Calculated properties

Crystal	Symmetry	System	Theory	Remark	Result
Fe2NiZnN	P4/mmm	neutral Ni vacancy, 30-atom cell	r²SCAN	-	DOS within ~0.4 eV of E_F 0.525 states/eV per atom; DOS spin polarization near E_F -55.76 %; total spin magnetic moment of the cell 30.33 μ_B; largest local spin magnetic moment μ_spin 2.517 μ_B
Sc4PtCu2Al	R-3m	Ag substituting for Cu, 1 in 8	optB86b-vdW	-	DOS within ~0.4 eV of E_F 0.698 states/eV per atom
orthorhombic intermetallic MgPt3	Cmmm, no. 65	-	r2SCAN+D3(BJ)-ATM	-	DOS within ~0.4 eV of E_F 0.628 states/eV per atom
orthorhombic Ga2NAs	Pmc21, no. 26	neutral gallium-site vacancy (site 2 of 2), calculated in a cell of 32 atoms	GGA-PBEsol	-	DOS within ~0.4 eV of E_F 0.207 states/eV per atom
rhombohedral Ca3Sc3ZnS8 (calcium scandium zinc sulfide)	R-3m, no. 166	neutral sulfur self-interstitial, calculated in a cell of 60 atoms	r²SCAN	-	DOS within ~0.4 eV of E_F 0.250 states/eV per atom
tetragonal CaPt2GeSi	P4/nmm, no. 129	-	mTASK	-	DOS within ~0.4 eV of E_F 0.371 states/eV per atom
orthorhombic HfTa3C4 (hafnium tantalum carbide)	Cmmm, no. 65	neutral tantalum-site vacancy (site 2 of 2), calculated in a cell of 32 atoms	TM	-	DOS within ~0.4 eV of E_F 0.243 states/eV per atom
monoclinic intermetallic Mo5Al3	C2/c, no. 15	manganese-on-molybdenum substitution (14-fold site), site fraction 1/20	r²SCAN	-	DOS within ~0.4 eV of E_F 0.577 states/eV per atom; DOS spin polarization near E_F 7.31 %; total spin magnetic moment of the cell 2.721 μ_B; largest local spin magnetic moment μ_spin 2.999 μ_B
monoclinic intermetallic WNi4	C2/m, no. 12	platinum-on-nickel substitution, site fraction 1/24	SG4	-	DOS within ~0.4 eV of E_F 1.015 states/eV per atom
orthorhombic AuAsTe	Pca21, no. 29	neutral tellurium-site vacancy, calculated in a cell of 24 atoms	rVV10	-	DOS within ~0.4 eV of E_F 0.361 states/eV per atom
monoclinic intermetallic TaRu5	C2/c, no. 15	neutral ruthenium antisite on the tantalum site, calculated in a cell of 36 atoms	r²SCAN	-	DOS within ~0.4 eV of E_F 0.965 states/eV per atom
hexagonal intermetallic Au2InBi	P-6m2, no. 187	-	GGA-PBEsol	-	DOS within ~0.4 eV of E_F 0.376 states/eV per atom
cubic vanadium	Im-3m, no. 229	sodium substitutional, site fraction 1/32	TM	-	DOS within ~0.4 eV of E_F 1.552 states/eV per atom
orthorhombic intermetallic Co2CuAl2	Fmmm, no. 69	-	GGA-PBEsol	-	DOS within ~0.4 eV of E_F 0.743 states/eV per atom; DOS spin polarization near E_F -51.29 %; largest local spin magnetic moment μ_spin 1.186 μ_B
Y4Ir4Ga	C2/m	neutral Y vacancy (6-fold site), 27-atom cell	TM	-	DOS within ~0.4 eV of E_F 0.611 states/eV per atom
Pt2Ag	I4/mmm	Au substituting for Pt, 1 in 18	r²SCAN	-	DOS within ~0.4 eV of E_F 0.930 states/eV per atom
NiBi3	Pnma	-	DFT-LDA	-	DOS within ~0.4 eV of E_F 0.526 states/eV per atom
tetragonal intermetallic TiTa2Nb5	I4/mmm, no. 139	-	rev-vdW-DF2	-	DOS within ~0.4 eV of E_F 1.518 states/eV per atom
ZrIrRhIn	I-4m2	Cu substituting for Ir, 1 in 8	optB88-vdW	-	DOS within ~0.4 eV of E_F 0.410 states/eV per atom
tetragonal intermetallic CaLa2Zn3	P4/mmm, no. 123	neutral zinc antisite on the lanthanum site, calculated in a cell of 24 atoms	r2SCAN+SOC	-	DOS within ~0.4 eV of E_F 0.753 states/eV per atom
6R-tantalum disulfide	-	palladium-on-tantalum substitution (site 1 of 2), site fraction 1/8	HSE06+D3(BJ)	-	DOS within ~0.4 eV of E_F 0.386 states/eV per atom
orthorhombic Zr3IrN (zirconium iridium nitride)	Cmcm, no. 63	neutral nitrogen-site vacancy, calculated in a cell of 30 atoms	HSE	-	DOS within ~0.4 eV of E_F 0.479 states/eV per atom
Mo	Im-3m	Li substituting for Mo, 1 in 32	HSE	doubtful	DOS within ~0.4 eV of E_F 0.440 states/eV per atom
tetragonal intermetallic Mg2NiAg	P4/mmm, no. 123	gold-on-silver substitution, site fraction 1/8	r2SCAN+SOC	-	DOS within ~0.4 eV of E_F 0.404 states/eV per atom